[PBEsol ΔSCF on r2SCAN+rVV10 geometries] clean (100) surface of silicon with p(2×2) ordering of buckled dimers, surface Si atom (bonded to 3 Si, and to C of the adsorbate; 0.2 Å below the adsorbate-free surface's top heavy atom) beside reacted AlMeCl2 (split into AlCl2 (on Si) and CH3 (on Si)), areal coverage of 0.85 per square nanometer (remark: its lab check passed, but had no case like this; other products may be lower): Si 2p3/2 XPS binding energy referred to the vacuum level of the surface before adsorption and calibrated to a single measured peak = 104.55 eV, silicon 2p3/2 core-electron binding energy shift (ΔCEBE) from the same level in the substrate = 0.21 eV
[r2SCAN ΔSCF on r2SCAN+rVV10 geometries] a-SiO2 (4.1 Si-CH3/nm²), surface Si atom (bonded to 2 O and C, and to Cl of the adsorbate; 1.9 Å below the adsorbate-free surface's top heavy atom) beside reacted HfCl4 (split into Cl3Hf (on O) and Cl (on Si)), areal coverage of 0.69 per square nanometer (remark: its lab check passed, but had no case like this; one small patch, and a learned potential made the glass; other products may be lower): Si 2p3/2 XPS binding energy referred to the vacuum level of the surface before adsorption and calibrated to a single measured peak = 107.60 eV, silicon 2p3/2 core-electron binding energy shift (ΔCEBE) from the same level in the substrate = -0.49 eV, Si 2p3/2 XPS shift due to initial-state effects, measured from the substrate's own peak = -0.22 eV, relaxation contribution to the Si 2p3/2 chemical shift with respect to the substrate peak = -0.27 eV